DFT results

* single silver adatom on the chlorine-terminated (111) surface of silicon (one chlorine atom per top-layer atom): r²SCAN+rVV10 in VASP (remark: this method missed its lab check on barriers; may depend on the cell and k-mesh) adatom migration barrier for hopping in the most favorable direction 0.142 eV
* a single N adatom on bare InAs(110): GGA-PBEsol (remark: the same calculation in r2SCAN+rVV10 missed its lab check on barriers; the adatom is metastable, as it's lower once it enters or rearranges the surface; it may sink or react before it hops) adatom migration barrier for hopping in the most favorable direction 0.802 eV
* Ir/Al(111) (single adatom, 3% biaxial tensile strain): GGA-PBEsol (remark: not checked against measurements; the adatom is metastable, as it's lower once it enters or rearranges the surface; it's partly embedded in the top layer) adatom migration barrier for hopping in the most favorable direction 0.728 eV, adatom–substrate atom exchange barrier 0.001 eV
* isolated Mg adatom on clean, distorted cubic TaN(100): RPBE (remark: the same calculation in r2SCAN+rVV10 missed its lab check on barriers; a soft, vacancy-free slab, unlike the real crystal) adatom migration barrier for hopping in the most favorable direction 0.281 eV, adatom migration barrier for hopping in the second most favorable direction 0.349 eV